{"formula": "amorphous phase of In-Ga-Zn-O with 5:1:6 cation stoichiometry", "case": "O atom (bonded to 2 In and 1 Zn; 3.27 Å from the defect) at interstitial H (charge -1; as a hydroxyl; nearest metals Zn at 2.4 Å, Zn at 2.4 Å, In at 2.6 Å, In at 2.7 Å and Ga at 3.1 Å)", "xc": "LAK on r²SCAN geometries", "remark": "such values missed their lab check; a learned potential made the glass; it may ionize in a larger cell; metals trap two of the electrons, and in HSE06 such forms are almost never as stable as charge +1; the sign means little, as η is near 1", "¹⁷O C_Q [MHz]": 3.35}
{"formula": "In-Ga-O in the amorphous phase (In:Ga at. ratio 2:1)", "case": "O atom (bonded to 3 In; 3.50 Å from the defect) at interstitial H (charge +1; as a hydroxyl; nearest metals In at 2.3 Å, Ga at 2.4 Å, Ga at 2.7 Å, In at 3.0 Å and In at 3.2 Å)", "xc": "HSE06 on r²SCAN geometries", "remark": "such values missed their lab check; a learned potential made the glass", "¹⁷O C_Q [MHz]": 5.76}
{"formula": "amorphous phase of In-Ga-Zn-O with 3:2:1 cation stoichiometry", "case": "O atom (bonded to 2 In and 1 Ga; 3.57 Å from the defect) at interstitial H (charge -1; as H on metal; nearest metals Ga at 1.6 Å, Ga at 2.9 Å, In at 3.0 Å, Zn at 3.5 Å and Ga at 3.5 Å)", "xc": "LAK on r²SCAN geometries", "remark": "such values missed their lab check; a learned potential made the glass; usually not the lowest form at this charge", "¹⁷O C_Q [MHz]": 4.03}
{"formula": "In-Zn-O in the amorphous phase (In:Zn at. ratio 1:3)", "case": "O atom (bonded to 1 In and 3 Zn at 1.95 to 2.08 Å) (the higher in coupling of 2 such), melt-quench model no. 5, without defects", "xc": "LAK on r²SCAN geometries", "remark": "such values missed their lab check; a learned potential made the glass", "¹⁷O C_Q [MHz]": 2.05}
{"formula": "amorphous phase of In-Ga-Zn-O with 4:1:1 cation stoichiometry", "case": "O atom (bonded to 1 In, 2 Ga and 1 Zn; 3.97 Å from the defect) at interstitial H (charge +1; as a hydroxyl; nearest metals In at 2.5 Å, Zn at 2.5 Å, In at 2.6 Å, In at 2.8 Å and In at 3.0 Å)", "xc": "r2SCAN", "remark": "such values missed their lab check; a learned potential made the glass", "¹⁷O C_Q [MHz]": -2.72, "quadrupolar asymmetry": 0.46}
{"formula": "In-Ga-O in the amorphous phase (In:Ga at. ratio 1:5)", "case": "O atom (bonded to 3 Ga; 2.67 Å from the defect) at an O vacancy holding one H (charge +1; as H on metal; the missing O was bonded to 3 Ga; nearest metals Ga at 1.8 Å, Ga at 2.0 Å, Ga at 2.1 Å, Ga at 3.1 Å and Ga at 3.6 Å)", "xc": "r2SCAN", "remark": "such values missed their lab check; a learned potential made the glass", "¹⁷O C_Q [MHz]": 5.44, "quadrupolar asymmetry": 0.10}
{"formula": "Ga-Zn-O in the amorphous phase (Ga:Zn at. ratio 1:1)", "case": "O atom (bonded to 2 Ga and 1 Zn at 1.82 to 1.95 Å), melt-quench model no. 3, without defects", "xc": "LAK on r²SCAN geometries", "remark": "such values missed their lab check; a learned potential made the glass", "¹⁷O C_Q [MHz]": 3.70}
{"formula": "In2O3 in the amorphous phase", "case": "O atom (bonded to 5 In; 2.35 Å from the defect) at an O vacancy holding one H (charge +1; as H on metal; the missing O was bonded to 3 In; nearest metals In at 2.1 Å, In at 2.2 Å, In at 2.3 Å, In at 3.1 Å and In at 3.2 Å)", "xc": "LAK on r²SCAN geometries", "remark": "such values missed their lab check; a learned potential made the glass", "¹⁷O C_Q [MHz]": -3.12}
{"formula": "amorphous Ga-Zn oxide (Ga:Zn = 1:5)", "case": "O atom (bonded to 4 Zn at 1.95 to 1.97 Å), defect-free, quenched sample 7", "xc": "r²SCAN with semicore states", "remark": "such values missed their lab check; a learned potential made the glass", "¹⁷O C_Q [MHz]": 1.13}
{"formula": "amorphous In-Zn oxide (In:Zn = 2:1)", "case": "O atom (bonded to 2 In and 2 Zn at 1.99 to 2.20 Å), defect-free, quenched sample 5", "xc": "LAK on r²SCAN geometries", "remark": "such values missed their lab check; a learned potential made the glass", "¹⁷O C_Q [MHz]": 3.64}
{"formula": "a-InGaZnO4 obtained at a quenching rate of 3 K ps⁻¹", "case": "O atom (bonded to 4 In; 3.69 Å from the defect) at an O vacancy (charge +2; the missing O was bonded to 2 In and 1 Ga; nearest metals In at 2.0 Å, Ga at 2.1 Å, Ga at 2.5 Å, In at 2.7 Å and Ga at 3.3 Å)", "xc": "r2SCAN", "remark": "such values missed their lab check; a learned potential made the glass", "¹⁷O C_Q [MHz]": -1.24, "quadrupolar asymmetry": 0.29}
{"formula": "Ga-Zn-O in the amorphous phase (Ga:Zn at. ratio 5:1)", "case": "O atom (bonded to 2 Ga and 1 Zn at 1.82 to 1.98 Å), melt-quench model no. 8, without defects", "xc": "LAK on r²SCAN geometries", "remark": "such values missed their lab check; a learned potential made the glass", "¹⁷O C_Q [MHz]": 4.30}
{"formula": "amorphous In-Ga oxide (In:Ga = 3:1)", "case": "O atom (bonded to 4 In; 3.93 Å from the defect) at interstitial H (charge +1; as a hydroxyl; nearest metals Ga at 2.4 Å, In at 2.6 Å, In at 2.7 Å, In at 2.9 Å and In at 3.1 Å)", "xc": "r2SCAN", "remark": "such values missed their lab check; a learned potential made the glass", "¹⁷O C_Q [MHz]": 2.96, "quadrupolar asymmetry": 0.33}
{"formula": "In-Ga-O in the amorphous phase (In:Ga at. ratio 1:1)", "case": "O atom (bonded to 2 In and 2 Ga at 1.90 to 2.20 Å), melt-quench model no. 6, without defects", "xc": "LAK on r²SCAN geometries", "remark": "such values missed their lab check; a learned potential made the glass; the sign means little, as η is near 1", "¹⁷O C_Q [MHz]": 1.53}
{"formula": "In-Ga-O in the amorphous phase (In:Ga at. ratio 1:2)", "case": "O atom (bonded to 2 In and 2 Ga at 1.97 to 2.25 Å), melt-quench model no. 7, without defects", "xc": "r²SCAN with semicore states", "remark": "such values missed their lab check; a learned potential made the glass", "¹⁷O C_Q [MHz]": -2.13}
{"formula": "amorphous phase of In-Ga-Zn-O with 2:1:2 cation stoichiometry", "case": "O atom (bonded to 1 In and 2 Ga at 1.84 to 2.05 Å), melt-quench model no. 6, without defects", "xc": "r²SCAN with semicore states", "remark": "such values missed their lab check; a learned potential made the glass; the sign means little, as η is near 1", "¹⁷O C_Q [MHz]": 4.08}